- O8 Ti1 V3 in C2/m: HSE03 largest spin moment on one atom 0.821 μB
- Eu1 Pd2 Si2(100) surface in I4/mmm, d_slab = 4.2 Å: PW91 largest spin moment on one atom 7.063 μB
- Cd3 Mn2 Te5 in Cm: revPBE largest spin moment on one atom 4.798 μB
- CuZn2As2O8 in P-1, (001) surface, 6.3 Å film: r²SCAN+D3(BJ) largest spin moment on one atom 0.675 μB